Simulation summary

crystal	symmetry	system	method	result
LaCo2	I41/amd	(112) surface	r2SCAN meta-GGA	work function Φ 3.32 eV
RbSiNH4F14	I-4	-	HSE06 hybrid DFT	computed minimum direct band gap 6.54 eV
triclinic Be₁₃Si₃B₆C₂	P1	-	HSE06 hybrid DFT	computed energy band gap 0.54 eV
orthorhombic HfIrAl	Pnma	-	r2SCAN meta-GGA	computed energy band gap 0.00 eV
triclinic Cs₇(CN)Br₆	P1	-	diffusion Monte Carlo on cohesion (with LDA's fixed nodes, against r2SCAN)	cohesive energy correction ΔE_coh from diffusion quantum Monte Carlo 0.09 eV atom⁻¹
orthorhombic Be₄SiN₄	Pmm2	-	HSE06 hybrid DFT	computed minimum direct band gap 4.40 eV
tetragonal TaSn	P4/m	-	r2SCAN meta-GGA	volume per atom 20.0 A^3/atom
TaB6	P-3m1	-	r2SCAN meta-GGA	formation energy from the elements -0.14 eV atom⁻¹
tetragonal LuScRuAu	P4/nmm	-	DFT (PBEsol)	K0 126 GPa
monoclinic Ba₃WInP₄	P2₁/c	-	r2SCAN meta-GGA	density ρ 5.11 g cm⁻³; energy relative to the most stable decomposition products 66 meV atom⁻¹; cohesive energy Ec 4.26 eV atom⁻¹; DOS(EF) 0.08 per eV per atom
Ca2NiRh5B2	P4/mbm	(101) surface	DFT (PBEsol)	work function Φ 3.34 eV
rhombohedral Hf₃MoN₆	R3	-	r2SCAN meta-GGA	formation energy from the elements -1.38 eV atom⁻¹
orthorhombic ZnSbP	Pna2₁	no spin	r2SCAN+rVV10	density ρ 4.84 g cm⁻³; cohesive energy Ec 2.81 eV atom⁻¹
tetragonal RbZnSb	P4/nmm	-	r2SCAN+rVV10	K0 25 GPa
rhombohedral Zr₂CO₂	R3̄m	-	r2SCAN+rVV10	computed energy band gap 1.20 eV
triclinic CoNiIr₃In₂	P1̄	-	r2SCAN meta-GGA	formation energy from the elements -0.09 eV atom⁻¹